DFT results

Q: What does HSE06 hybrid DFT give for V_In near the interface of coherently strained In0.5Ga0.5As on InP(001) (6.7 Å into the InP from interface 1, at a site bonded to 4 P) (remark: one site in one model; one charge is only metastable; the defect moves or rebonds away from this site; not converged with the cell's size; this method missed its lab check)?
A: The Franck–Condon (vertical) charge transition level, 0 → -1, above the In0.5Ga0.5As valence band edge is 0.98 eV, the reorganization energy in the final charge state, q = 0 → -1 is 0.20 eV, the Franck–Condon (vertical) charge transition level, -1 → 0, above the In0.5Ga0.5As valence band edge is 0.56 eV, the reorganization energy in the final charge state, q = -1 → 0 is 0.22 eV and the ΔQ = (Σ m_i ΔR_i²)^½ between charge states 0 and -1 is 3.6 amu^½ Å.